crystal & symmetry & system & theory & remark & net moment [μB/atom] \\
\hline
V₄Pd₄AgAu₃ & #5 & under biaxial strain of +1% in the (001) plane & PBEsol & doubtful & 0.01 \\